r2SCAN gives tetragonal Mg14ZnIn (#123) a bulk modulus of 42 GPa.
r2SCAN predicts that Ce3ThO8 (Pm-3m) has an electron effective mass of 20.00 m_e.